alpha-quartz silicon dioxide in P3221, nearest-neighbor Al(Si)–Al(Si) pair; DFT-r2SCAN; Eb (> 0 is attractive) for (Al(Si)–Al(Si))^0 formed from Al(Si)^0 + Al(Si)^0: 0.10 eV
monoclinic zirconium oxide, nearest-neighbor Ca(Zr)–N(O) pair; DFT-r2SCAN (remark: the host may rearrange around Ca_Zr(0); the host may rearrange around N_O(+3)); Eb (> 0 is attractive) for (Ca(Zr)–N(O))^3+ formed from Ca(Zr)^0 + N(O)^3+: 2.53 eV
rhombohedral lanthanum aluminum oxide in R-3c, nearest-neighbor N(O)–H(i) pair; DFT-HSE06; Eb (> 0 is attractive) for Fermi energy at the valence band edge: -0.46 eV; Eb (> 0 is attractive) for Fermi energy at mid-gap: 1.56 eV; Eb (> 0 is attractive) for Fermi energy at the conduction band edge: -0.09 eV
monoclinic hafnium dioxide in P21/c, nearest-neighbor Nb(Hf)–O(i) pair; PBE0; Eb (> 0 is attractive) for (Nb(Hf)–O(i))^- formed from Nb(Hf)^+ + O(i)^2-: 0.67 eV; Eb (> 0 is attractive) for (Nb(Hf)–O(i))^2- formed from Nb(Hf)^0 + O(i)^2-: 0.19 eV
cubic diamond (carbon), nearest-neighbor As(C)–P(C) pair; DFT-HSE06; Eb (> 0 is attractive) for (As(C)–P(C))^2+ formed from As(C)^+ + P(C)^+: -2.92 eV
α-Al2O3 in R-3c, Cl on O's site next to Hf on Al's site; DFT-HSE06; Eb (> 0 is attractive) for (Cl(O)–Hf(Al))^2+ formed from Cl(O)^+ + Hf(Al)^+: -0.47 eV; Eb (> 0 is attractive) for (Cl(O)–Hf(Al))^+ formed from Cl(O)^+ + Hf(Al)^0: 0.29 eV
β-gallia, nearest-neighbor V(O)–V(O) pair; DFT-r2SCAN (remark: v_O–v_O(+4) is lower with its parts further apart); Eb (> 0 is attractive) for (V(O)–V(O))^4+ formed from V(O)^2+ + V(O)^2+: -1.10 eV